Calculated properties

Compound	Symmetry	System	Theory	Remark	Result
one V atom on free-standing monolayer 1H-WS2 with a vacancy of one W and three of its S neighbours (cut from the upper face)	-	-	HSE06+rVV10 on r²SCAN+rVV10 geometries	the same calculation in r2SCAN+rVV10 missed its lab check	binding energy (at its deepest site, against the free atom, positive if bound) 5.92 eV; energy relative to an adatom on the pristine sheet (at its deepest site) -4.40 eV
interstitial H near the interface of HfO2 on Si(001)	-	0.8 Å into the amorphous HfO2 from interface 2, the lower (001) face of Si against HfO2, bonded to 1 O at charge +1, bonded to 2 Hf at charge -1	HSE06 hybrid DFT	one site in one model; its rebonding leaves an atom further out short of a bond; this method missed its lab check	isotropic Si-29 hyperfine coupling of the atom with the most spin (charge state 0) -240.6 MHz
monoclinic HfO2	P21/c	Ba on Hf's site next to Ti on Hf's site, in its lowest form at each charge	r2SCAN meta-GGA	not checked against measurements	relaxation volume (charge -2, Fermi level at the valence band top) 19.3 Å³; relaxation volume (charge -2, Fermi level at the conduction band bottom) 17.6 Å³; slope of the formation energy with tensile biaxial strain in the (001) plane (charge -2, Fermi level at the valence band top) -275 meV/%; slope of the formation energy with tensile strain under uniaxial stress along [100] (charge -2, Fermi level at the valence band top) -180 meV/%
one Sc atom on free-standing monolayer 1H-MoTe2 with two Te vacancies, one in each face and as close as they can be	-	where it lands, in a periodic sheet of 61 atoms	r²SCAN+rVV10	-	highest filled level relative to the vacuum (on the atom's side) -4.59 eV; lowest empty level relative to the vacuum (on the atom's side) -3.91 eV
tetragonal perovskite lead(II) titanate	-	Ni incorporated on the Pb sublattice	HSE06 hybrid DFT	less sure for a partly filled d or f shell; a charge may not be stable; the host's gap is unsure; this method missed its lab check	transition level below conduction band (-1/-2) 0.07 eV
bixbyite diindium trioxide	Ia3̄, no. 206	Ca incorporated on the In sublattice, 6-coordinate In site, mean In–O bond length 2.18 Å, spin-only moments 1 μB (charge 0) and 0 μB (charge -1)	HISS	the same atoms are lower as another defect; from an extrapolated curve; such values missed their lab check	relaxation energy (charge 0, from the geometry of charge -1) 1.16 eV; Huang Rhys factor (charge 0, from the geometry of charge -1) 40
reaction Pt(CH3)3(Cp)* → Pt(CH3)2(Cp)* + CH3* on Si-terminated PtSi(011) (axes b < a < c) precovered with 3.8 N(CH3)2 per nm²	-	cell cross-section 1.58 nm^2	rev-vdW-DF2	this method missed its lab check on clean surfaces' barriers; it binds differently on the clean surface	energy of the transition state less that on the clean surface, both relative to the gas 0.91 eV
non-crystalline In–Ga–Zn oxide with [In]:[Ga]:[Zn] = 1:2:1	-	O atom (neighbours Ga at 1.80 Å (which has 4 O), Ga at 1.97 Å (5 O), Zn at 2.03 Å (4 O), Zn at 2.49 Å (5 O); 2.17 Å from the defect) at an O vacancy (charge +2; the missing O was bonded to 2 Ga and 2 Zn; nearest metals Ga at 2.1 Å, Zn at 2.2 Å, Zn at 2.5 Å, Ga at 2.6 Å and Ga at 3.4 Å)	LAK on r²SCAN geometries	such values missed their lab check; a learned potential made the glass	quadrupole coupling C_Q of ¹⁷O 4.06 MHz; field-gradient asymmetry η 0.69